Calculated properties

wurtzite gallium mononitride [P63mc, hexagonal], (Mn_Ga + B_Ga) complex, charge +1, spin 3/2, about C1 symmetry, nucleus: Ga with 4 N at 1.93 to 2.00 Å, 3.11 Å from the atom with the most spin | HSE06 (remark: the isotropic part lacks core polarization) | principal ⁶⁹Ga hyperfine value (smallest in size): 18.7 MHz | principal ⁶⁹Ga hyperfine value (middle in size): 19.2 MHz | principal ⁶⁹Ga hyperfine value (largest in size): 23.0 MHz